DFT results

With r2SCAN, we obtain for ordered Cs$_{1.5}$K$_{0.25}$Na$_{0.25}$S in I-42m a direction-averaged hole mass m$_h$ (harmonic mean) of 2.235 m_e.